Computed values

FeCeGe3 (I4mm), under 2.5 GPa | DFT (PBEsol) | V/N: 17.2 Å³ per atom
NaBeAs (P63/mmc) | HSE06 hybrid DFT | theoretical VBM–CBM gap: 2.01 eV
CdBa4Te5 (I4/mmm), at the lattice parameters of Ba4SrTe5 | BLYP | theoretical VBM–CBM gap: 0.62 eV
Sc4MgC2S (P-6m2) | HSE06 hybrid DFT (remark: doubtful: it includes the strain energy of another functional's geometry) | formation enthalpy: -0.99 eV per atom
Sc2Ba2O5 (P4/mmm) | rigid-ion Morse (force field) | V/N: 15.9 Å³ per atom
Al4PdNiRu4 (Amm2), under uniaxial strain of -1% in the [001] direction | HSE06 hybrid DFT | DOS within ~0.2 eV of EF: 0.682 states/eV per atom | ΔE vs. the undeformed cell: 0.891 meV atom⁻¹ | stress along the uniaxial loading direction (positive for tension): -2.066 GPa
platinum digermanide (Pnnm), under biaxial strain of +2% in the (001) plane | HISS | theoretical VBM–CBM gap: 0.00 eV; vs expt.: unstrained PtGe2 (Pnnm): band gap 0 eV (metallic, no gap)
Zn7S5Te2 (R3m) | Stillinger-Weber (force field) | B0: 106 GPa